r²SCAN gives the O–C complex (O_N–C_N) in BN [No. 216] (Cs geometry, charge q = 0) a ⟨d(C–B)⟩ over 4 B neighbors of the defect C of 1.547 Å, a ⟨d(O–B)⟩ over 3 B neighbors of the defect O of 1.618 Å and a net μ_spin of 0 μ_B.